{"compound": "gas-phase reaction GeH3(NEtMe) → GeH4 + MeN=CHMe", "method": "ωB97M-V//PBE0-D3(BJ)", "remark": "not checked against measurements", "activation enthalpy at 298 K (one step) [kJ/mol]": 307.1, "Gibbs energy of activation at 298 K and 1 bar (one step) [kJ/mol]": 307, "Gibbs energy of activation at 500 K and 1 bar (one step) [kJ/mol]": 306, "Gibbs energy of activation at 700 K and 1 bar (one step) [kJ/mol]": 304}
{"compound": "gas-phase reaction SiCl3(NEt2) → SiCl3(NHEt) + C2H4", "method": "CCSD(T)//PBE0-D3(BJ)", "remark": "not checked against measurements", "activation enthalpy at 298 K (one step) [kJ/mol]": 306.6}
{"compound": "the gas-phase reaction CoCp(CO) + Si(OH)(NH2)3 → CoH(OSi(NH2)3)Cp(CO)", "system": "second reactant: a molecular model of a silanol on nitride; surface modeled: silicon nitride", "method": "ωB97M-V//ωB97X-D3(BJ)", "remark": "not checked against measurements", "activation enthalpy at 298 K (from separated reactants, triplet path) [kJ/mol]": 118.0}
{"compound": "gas-phase reaction Ru(MeCp)(dmpd) + H2 → Ru(dmpd)H + MeCpH", "system": "dmpd: 2,4-dimethylpentadienyl", "method": "ωB97M-V//PBE0-D3(BJ)", "remark": "not checked against measurements; the saddle lies below the separated products; oxidative addition wasn't searched", "activation enthalpy at 298 K (one step, from separated reactants) [kJ/mol]": 197.9, "Gibbs energy of activation at 298 K and 1 bar (one step, from separated reactants) [kJ/mol]": 233, "Gibbs energy of activation at 500 K and 1 bar (one step, from separated reactants) [kJ/mol]": 259, "Gibbs energy of activation at 700 K and 1 bar (one step, from separated reactants) [kJ/mol]": 285}
{"compound": "gas-phase reaction Al(N(CH3)2)Cl2 → AlHCl2 + CH3NCH2", "method": "rev-vdW-DF2//PBE0-D3(BJ)", "remark": "the same calculation in ωB97M-V missed its lab check on main-group barriers; the saddle lies below the separated products", "activation enthalpy at 298 K (one step) [kJ/mol]": 144.0}
{"compound": "gas-phase reaction Pt(CH3)3Cp → Pt(CH3)Cp + C2H6", "method": "ωB97M-V//PBE0-D3(BJ)", "remark": "this method missed its lab check on main-group barriers", "activation enthalpy at 298 K (one step) [kJ/mol]": 188.7}
{"compound": "gas-phase reaction Al(Me-amd)(CH3)2 → Al(CH3)3 + CH3NCNCH3", "system": "Me-amd: N,N'-dimethylacetamidinate", "method": "CCSD(T)//PBE0-D3(BJ)", "remark": "the same calculation in ωB97M-V missed its lab check on main-group barriers; the saddle lies below the separated products; a bond opens before this saddle, over an unknown barrier", "activation enthalpy at 298 K (one step) [kJ/mol]": 254.7}
{"compound": "gas-phase abstraction Pt(CH3)3Cp + H → Pt(CH2)(CH3)2Cp + H2", "method": "r2SCAN-D4//ωB97X-D3(BJ)", "remark": "the same calculation in ωB97M-V missed its lab check on activation energies", "activation enthalpy at 298 K (from separated reactants, doublet path) [kJ/mol]": -2.2}
{"compound": "gas-phase reaction GaMe2(OMe) → GaHMe2 + HCHO", "method": "ωB97M-V//PBE0-D3(BJ)", "remark": "not checked against measurements; the saddle lies below the separated products", "activation enthalpy at 298 K (one step) [kJ/mol]": 147.2, "Gibbs energy of activation at 298 K and 1 bar (one step) [kJ/mol]": 150, "Gibbs energy of activation at 500 K and 1 bar (one step) [kJ/mol]": 152, "Gibbs energy of activation at 700 K and 1 bar (one step) [kJ/mol]": 153}
{"compound": "ligand redistribution Ga(CH3)3(g) + SiH2Cl2(g) → Ga(CH3)2Cl(g) + SiH2ClCH3(g)", "method": "CCSD(T)//ωB97X-D3(BJ)", "remark": "not checked against measurements; its basis overbinds saddles with such heavy atoms, so the barrier is probably too low", "activation enthalpy at 298 K (from separated reactants, singlet path) [kJ/mol]": 97.5}
{"compound": "gas-phase reaction HfCp(OtBu)3 → HfCp(OH)(OtBu)2 + Me2C=CH2", "method": "r2SCAN-D4//PBE0-D3(BJ)", "remark": "not checked against measurements", "activation enthalpy at 298 K (one step) [kJ/mol]": 222.8}
{"compound": "gas-phase reaction Ga(tBu)3 + NH3 → Ga(tBu)2(NH2) + isobutane", "method": "ωB97M-V//PBE0-D3(BJ)", "remark": "not checked against measurements; the barrier from the reactants' complex may be much higher", "activation enthalpy at 298 K (one step, from separated reactants) [kJ/mol]": 63.5, "Gibbs energy of activation at 298 K and 1 bar (one step, from separated reactants) [kJ/mol]": 109, "Gibbs energy of activation at 500 K and 1 bar (one step, from separated reactants) [kJ/mol]": 140, "Gibbs energy of activation at 700 K and 1 bar (one step, from separated reactants) [kJ/mol]": 170}
{"compound": "gas-phase reaction AlH2(tBu) → AlH + isobutane", "method": "ωB97M-V//PBE0-D3(BJ)", "remark": "not checked against measurements", "activation enthalpy at 298 K (one step) [kJ/mol]": 240.2, "Gibbs energy of activation at 298 K and 1 bar (one step) [kJ/mol]": 244, "Gibbs energy of activation at 500 K and 1 bar (one step) [kJ/mol]": 246, "Gibbs energy of activation at 700 K and 1 bar (one step) [kJ/mol]": 248}
{"compound": "gas-phase reaction SbH2(NEt2) → SbH + HNEt2", "method": "ωB97M-V//PBE0-D3(BJ)", "remark": "not checked against measurements; the products need a change of spin", "activation enthalpy at 298 K (one step) [kJ/mol]": 166.1, "Gibbs energy of activation at 298 K and 1 bar (one step) [kJ/mol]": 167, "Gibbs energy of activation at 500 K and 1 bar (one step) [kJ/mol]": 167, "Gibbs energy of activation at 700 K and 1 bar (one step) [kJ/mol]": 168}
{"compound": "protolytic elimination of HCl from HfCl4 + H2O2 to form Hf(OOH)Cl3 in the gas phase", "method": "PBE0-D3(BJ)//ωB97X-D3(BJ)", "remark": "the same calculation in ωB97M-V missed its lab check on activation energies; the saddle lies below the separated products", "activation enthalpy at 298 K (from separated reactants, singlet path) [kJ/mol]": -3.2}
{"compound": "gas-phase reaction Sc(OEt)3 → Sc(OH)(OEt)2 + C2H4", "method": "CCSD(T)//PBE0-D3(BJ)", "remark": "not checked against measurements", "activation enthalpy at 298 K (one step) [kJ/mol]": 282.2}
{"compound": "silylation channel of the gas-phase Al(CH3)2Cl + SiH4 reaction leading to Al(SiH3)(CH3)Cl + CH4", "method": "PW6B95-D3(BJ)//ωB97X-D3(BJ)", "remark": "not checked against measurements", "activation enthalpy at 298 K (from separated reactants, singlet path) [kJ/mol]": 135.1}
{"compound": "ligand redistribution Ta(CH3)3Cl2(g) + Si2H6(g) → TaH(CH3)2Cl2(g) + CH3SiH2SiH3(g)", "method": "r2SCAN-D4//ωB97X-D3(BJ)", "remark": "not checked against measurements", "activation enthalpy at 298 K (from separated reactants, singlet path) [kJ/mol]": 110.4}
{"compound": "gas-phase reaction cyclo[CH2CH2CH2CH2CH2] → cyclo[CH2CH2CH2CHCH] + H2", "method": "optB88-vdW//PBE0-D3(BJ)", "remark": "the same calculation in ωB97M-V missed its lab check on main-group barriers", "activation enthalpy at 298 K (one step) [kJ/mol]": 445.0}
{"compound": "the gas-phase oxidative addition MoI4 + NH3 → MoH(NH2)I4", "method": "PBE0-D3(BJ)//ωB97X-D3(BJ)", "remark": "the same calculation in ωB97M-V missed its lab check on activation energies", "activation enthalpy at 298 K (from separated reactants, singlet path) [kJ/mol]": 149.3}
{"compound": "the gas-phase reaction InH2(iPr) → InH + C3H8", "method": "r2SCAN-D4//ωB97M-V", "remark": "not checked against measurements; a structure keeps a stray imaginary mode; a lower saddle may have been missed", "activation enthalpy at 298 K (one step) [kJ/mol]": 199.1}
{"compound": "gas-phase oxidative addition Ru(chd)(CO)2 + NH3 → RuH(NH2)(chd)(CO)2", "system": "chd: 1,3-cyclohexadiene", "method": "PBE0-D3(BJ)//ωB97X-D3(BJ)", "remark": "the same calculation in ωB97M-V missed its lab check on activation energies; part of the path wasn't followed, so the barrier may be higher", "activation enthalpy at 298 K (from separated reactants, singlet path) [kJ/mol]": 96.4}
{"compound": "gas-phase reaction Ba(NEt2)2 → BaH(NEt2) + EtN=CHMe", "method": "ωB97M-V//PBE0-D3(BJ)", "remark": "not checked against measurements; the saddle lies below the separated products", "activation enthalpy at 298 K (one step) [kJ/mol]": 81.8, "Gibbs energy of activation at 298 K and 1 bar (one step) [kJ/mol]": 84, "Gibbs energy of activation at 500 K and 1 bar (one step) [kJ/mol]": 85, "Gibbs energy of activation at 700 K and 1 bar (one step) [kJ/mol]": 86}
{"compound": "the gas-phase reaction Ru(chd)(CO)2 + Si(OH)3(Si(OH)3) → Ru(Si(OH)3)2(chd)(CO)2", "system": "second reactant: a molecular model of an oxygen vacancy, which is an Si-Si bond; surface modeled: silica; chd: 1,3-cyclohexadiene", "method": "PW6B95-D3(BJ)//ωB97X-D3(BJ)", "remark": "not checked against measurements", "activation enthalpy at 298 K (from separated reactants, singlet path) [kJ/mol]": -24.3}